Task: estimate the PET-OMat-S (machine-learned potential) result for a neutral Cr-on-Te antisite (next to 3 Cr and 1 In) in InCr3VTe8 (space group R3m) (26-atom cell, from the pure elements).
Answer: energy of formation 3.04 eV

Task: estimate the vdW-DF result for a neutral Ti-on-Cu antisite defect in Ti4CuAl (space group P4/mmm, #123) (24-atom cell, from the pure elements) (remark: doubtful: it includes the strain energy of another functional's geometry).
Answer: energy of formation 1.13 eV

Q: What does SOGGA give for neutral H at an interstitial site in FeCo4Pt5 (space group Pmmm, #47) (40-atom cell, from the pure elements) (remark: doubtful: it includes the strain energy of another functional's geometry)?
A: The energy of formation is -0.06 eV.

Task: estimate the r2SCAN+rVV10 result for a neutral Si vacancy (6-fold site) in LaRhSi2 (space group P21/m, #11) (32-atom cell, from the pure elements) (remark: doubtful: it includes the strain energy of another functional's geometry).
Answer: energy of formation 1.50 eV

Task: estimate the optPBE-vdW result for a neutral Na vacancy in NaCd2GaO4 (space group I-42m, #121) (40-atom cell, from the pure elements) (remark: doubtful: it includes the strain energy of another functional's geometry).
Answer: energy of formation 4.29 eV

Task: estimate the r2SCAN+SOC result for a neutral Au vacancy in BaInAuGe2 (space group I4mm, #107) (25-atom cell, from the pure elements) (remark: doubtful: it includes the strain energy of another functional's geometry).
Answer: energy of formation 1.87 eV

Q: What does r2SCAN+SOC give for a neutral P vacancy (site 1 of 6) in In2GaP3 (space group Cm, #8) (36-atom cell, from the pure elements) (remark: doubtful: it includes the strain energy of another functional's geometry)?
A: The energy of formation is 3.15 eV.

Task: estimate the DFT (PBEsol) result for a neutral Sc vacancy (next to 2 Pt) in Sc2IrPtIn4 (space group Amm2, #38) (24-atom cell, from the pure elements).
Answer: energy of formation 2.52 eV

Task: estimate the DFT (PBEsol) result for a neutral Sb vacancy (6-fold site) in MnSb4Se7 (space group C2/m, #12) (36-atom cell, from the pure elements) (remark: not the ground state; doubtful).
Answer: energy of formation 1.14 eV

Q: What does r2SCAN meta-GGA give for a neutral Ti vacancy (site 3 of 4) in Ti4GeSb7 (space group Pm, #6) (24-atom cell, from the pure elements)?
A: The energy of formation is 2.09 eV.

Task: estimate the DFT (PBEsol) result for a neutral Fe vacancy (8-fold site) in FeCoAl (space group P3m1, #156) (36-atom cell, from the pure elements).
Answer: energy of formation 2.79 eV

Task: estimate the SevenNet-0 (machine-learned potential) result for a neutral N vacancy (next to 1 Ta and 5 Zr) in Zr3TaN2 (space group Cmcm, #63) (24-atom cell, from the pure elements).
Answer: energy of formation 3.27 eV